| formula | space group | case | functional | remark | EA [eV] | experiment |
|---|---|---|---|---|---|---|
| B3 AlAs | - | (110) face, slab thickness = 12.1 Å | DFT-PBEsol | - | 4.5 | AlAs (F-43m): electron affinity 3.5 eV (300 K) |
| CuBiS2 | R-3m | (11-20) surface, 4.2 Å film | HLE16 | - | 4.0 | - |
| SrTeO4 | Pbcn | (100) surface, 8.4 Å film | DFT (LDA) | - | 5.2 | - |
| tetragonal AcLi2BS4 | I-42m, No. 121 | (100) face, slab thickness = 9.5 Å | hybrid DFT (HSE06) | - | 3.7 | - |
| orthorhombic ZnBeTe2 | Pna2_1, No. 33 | (010) face, slab thickness = 16.5 Å | rSCAN | - | 3.1 | - |
| Sn4GeS5Se5 | - | nanosheet | DFT (LDA) | doubtful | 5.9 | - |
| tetragonal LiKS | P4/nmm, No. 129 | (100) face, slab thickness = 8.5 Å | DFT-PBEsol | - | 1.5 | - |
| orthorhombic SnAg2S2Se | Cmc2_1, No. 36 | (100) face, slab thickness = 6.1 Å | hybrid DFT (HSE06) | - | 3.8 | - |
| rhombohedral NiInO3 | R3c, No. 161 | (11-20) face, slab thickness = 7.8 Å | r2SCAN+rVV10 | - | 6.2 | - |
| GaO | Immm | (010) surface, 9.9 Å film | DFT-PBEsol | - | 3.4 | - |
| tetragonal SnZn2SiAs4 | I-42m, No. 121 | (100) face, slab thickness = 5.7 Å | DFT (r2SCAN) | - | 4.9 | - |
| tetragonal AlGa4P4As | I-4m2, No. 119 | (100) face, slab thickness = 7.8 Å | DFT-PBEsol | - | 4.3 | - |